DFT results

Q: What does optB86b-vdW on r2SCAN geometries give for vacancy-mediated Al diffusion in orthorhombic IrSi [Pnma] (Si-site species + V_Si pair, cell setting with b < a < c) (remark: the same calculation in r2SCAN missed its lab check)?
A: The activation energy of diffusion at a fixed vacancy concentration is 1.02 eV.

Task: estimate the RPBE on r2SCAN geometries result for vacancy-mediated Mn diffusion in hexagonal NbN [P-6m2] (on the Nb sublattice, in a pair with one Nb vacancy) (remark: the same calculation in r2SCAN missed its lab check).
Answer: activation energy of diffusion at a fixed vacancy concentration 2.31 eV

Task: estimate the RPBE on r2SCAN geometries result for vacancy-mediated Mn diffusion in hexagonal TiB2 [P6/mmm] (on the Ti sublattice, in a pair with one Ti vacancy) (remark: the same calculation in r2SCAN missed its lab check; may not be converged with the cell's size).
Answer: activation energy of diffusion at a fixed vacancy concentration 5.05 eV

Task: estimate the optB86b-vdW on r2SCAN geometries result for vacancy-mediated La diffusion in trigonal Ta2N [P-31m] (on the Ta sublattice, in a pair with one Ta vacancy) (remark: the same calculation in r2SCAN missed its lab check).
Answer: activation energy of diffusion at a fixed vacancy concentration 3.25 eV

Task: estimate the optB86b-vdW on r2SCAN geometries result for vacancy-mediated Ta diffusion in tetragonal Ti2CN [I4_1/amd] (alloy with ordered site occupancy, diffusing atom at a Ti lattice site, forming a pair with a missing Ti atom) (remark: the same calculation in r2SCAN missed its lab check).
Answer: activation energy of diffusion at a fixed vacancy concentration 4.61 eV

Q: What does optB86b-vdW on r2SCAN geometries give for vacancy-mediated Cr diffusion in cubic AlRh [Pm-3m] (on the Rh sublattice, in a pair with one Rh vacancy) (remark: the same calculation in r2SCAN missed its lab check; an upper bound)?
A: The activation energy of diffusion at a fixed vacancy concentration is 3.30 eV.

Task: estimate the r2SCAN result for vacancy-mediated Cr diffusion in tetragonal IrO2 [P4_2/mnm] (on the Ir sublattice, in a pair with one Ir vacancy) (remark: this method missed its lab check).
Answer: activation energy of diffusion at a fixed vacancy concentration 4.77 eV

Task: estimate the optB86b-vdW on r2SCAN geometries result for vacancy-mediated Li diffusion in trigonal Al3Ni2 [P-3m1] (on the Ni sublattice, in a pair with one Ni vacancy) (remark: the same calculation in r2SCAN missed its lab check; the whole cell distorts, so it may depend on the cell's size).
Answer: activation energy of diffusion at a fixed vacancy concentration 2.33 eV

Task: estimate the optB86b-vdW on r2SCAN geometries result for vacancy-mediated W diffusion in hexagonal NbB2 [P6/mmm] (on the Nb sublattice, in a pair with one Nb vacancy) (remark: the same calculation in r2SCAN missed its lab check).
Answer: activation energy of diffusion at a fixed vacancy concentration 5.51 eV

Q: What does PBEsol on r2SCAN geometries give for vacancy-mediated Ta diffusion in cubic AlIr [Pm-3m] (on the Al sublattice, in a pair with one Al vacancy) (remark: the same calculation in r2SCAN missed its lab check; may not be converged with the cell's size)?
A: The activation energy of diffusion at a fixed vacancy concentration is 3.57 eV.

Q: What does RPBE on r2SCAN geometries give for Pd migration by the vacancy mechanism in TiSi [Pnma] (on Ti's site, paired with a vacancy of Ti, axes b < c < a) (remark: the same calculation in r2SCAN missed its lab check)?
A: The activation energy of diffusion at a fixed vacancy concentration is 2.65 eV.

Q: What does RPBE on r2SCAN geometries give for vacancy-mediated Co diffusion in hexagonal TaN [P-62m] (on the Ta sublattice, in a pair with one Ta vacancy) (remark: the same calculation in r2SCAN missed its lab check; may not be converged with the cell's size; a lower path may be missing)?
A: The activation energy of diffusion at a fixed vacancy concentration is 3.32 eV.

Q: What does optB86b-vdW on r2SCAN geometries give for vacancy-mediated Cd diffusion in cubic AlSc [Pm-3m] (on the Al sublattice, in a pair with one Al vacancy) (remark: the same calculation in r2SCAN missed its lab check; the whole cell distorts, so it may depend on the cell's size; an upper bound)?
A: The activation energy of diffusion at a fixed vacancy concentration is 2.50 eV.

Q: What does RPBE on r2SCAN geometries give for vacancy-mediated Ga diffusion in hexagonal AlTi2C [P6_3/mmc] (on the Al sublattice, in a pair with one Al vacancy) (remark: the same calculation in r2SCAN missed its lab check)?
A: The activation energy of diffusion at a fixed vacancy concentration is 0.75 eV.

Task: estimate the optB86b-vdW on r2SCAN geometries result for vacancy-mediated Ni diffusion in tetragonal Al3Ru2 [I4/mmm] (on the Al sublattice, in a pair with one Al vacancy) (remark: the same calculation in r2SCAN missed its lab check; an upper bound).
Answer: activation energy of diffusion at a fixed vacancy concentration 0.74 eV

Task: estimate the r2SCAN result for Ga migration by the vacancy mechanism in Mo2C [Pbcn] (on Mo's site, paired with a vacancy of Mo, axes a < c < b) (remark: this method missed its lab check).
Answer: activation energy of diffusion at a fixed vacancy concentration 2.43 eV

Task: estimate the PBEsol on r2SCAN geometries result for vacancy-mediated Ir diffusion in orthorhombic RhSi [Pnma] (Rh-site species + V_Rh pair, cell setting with b < a < c) (remark: the same calculation in r2SCAN missed its lab check).
Answer: activation energy of diffusion at a fixed vacancy concentration 2.89 eV

Task: estimate the RPBE on r2SCAN geometries result for vacancy-mediated Ti diffusion in tetragonal Nb4N3 [I4/mmm] (on the Nb sublattice, in a pair with one Nb vacancy) (remark: the same calculation in r2SCAN missed its lab check).
Answer: activation energy of diffusion at a fixed vacancy concentration 3.24 eV

Q: What does optB86b-vdW on r2SCAN geometries give for vacancy-mediated Co diffusion in tetragonal Al3Nb [I4/mmm] (on the Al sublattice, in a pair with one Al vacancy) (remark: the same calculation in r2SCAN missed its lab check)?
A: The activation energy of diffusion at a fixed vacancy concentration is 1.35 eV.

Q: What does PBEsol on r2SCAN geometries give for vacancy-mediated Fe diffusion in hexagonal MoC [P-6m2] (on the C sublattice, in a pair with one C vacancy) (remark: the same calculation in r2SCAN missed its lab check; a lower path may be missing)?
A: The activation energy of diffusion at a fixed vacancy concentration is 2.30 eV.

Q: What does r2SCAN give for vacancy-mediated Ni diffusion in cubic AlOs [Pm-3m] (on the Os sublattice, in a pair with one Os vacancy) (remark: this method missed its lab check; an upper bound)?
A: The activation energy of diffusion at a fixed vacancy concentration is 2.87 eV.

Task: estimate the r2SCAN result for vacancy-mediated Hf diffusion in cubic TaC [Fm-3m] (on the Ta sublattice, in a pair with one Ta vacancy) (remark: this method missed its lab check).
Answer: activation energy of diffusion at a fixed vacancy concentration 5.57 eV

Q: What does PBEsol on r2SCAN geometries give for vacancy-mediated Pd diffusion in cubic Ni3Si [Pm-3m] (on the Ni sublattice, in a pair with one Ni vacancy) (remark: the same calculation in r2SCAN missed its lab check; an upper bound)?
A: The activation energy of diffusion at a fixed vacancy concentration is 1.04 eV.

Task: estimate the PBEsol on r2SCAN geometries result for Be migration by the vacancy mechanism in Ti3SiC2 [P63/mmc] (on Si's site, paired with a vacancy of Si) (remark: the same calculation in r2SCAN missed its lab check).
Answer: activation energy of diffusion at a fixed vacancy concentration 0.86 eV